Simulation summary

When the (100) surface of BaIrRhP2 (space group I-4m2) (3.9 Å film) is calculated with HSE06, the calculated band gap is 0.0 eV. When 1T-TiSe2 (space group #164) is calculated with rMS-RPBEl, the near-Fermi-level density of states (DOS, window half-width ≈ 0.4 eV) is 0.301 states/eV per atom.